DFT results

NiGaSb (space group #166) by r²SCAN -> E_f -0.19 eV per atom
Li2CuSn (space group F-43m) by r²SCAN -> E_f -0.33 eV per atom
NiCu2Zn (space group #123) by PBE -> E_f -0.12 eV per atom
Pr2Co2I (space group P63/mmc) by r²SCAN -> E_f -0.58 eV per atom